| Crystal | Symmetry | Functional | Enthalpy of formation [eV per atom] |
|---|---|---|---|
| LiSr4Ta2NbO12 | I4/mmm | HSE06 hybrid DFT | -3.01 |